Task: estimate the r²SCAN result for Li6 Po2 Se1 (I4/mmm).
Answer: ab-plane effective electron mass 0.39 mₑ and electron effective mass along c 0.38 mₑ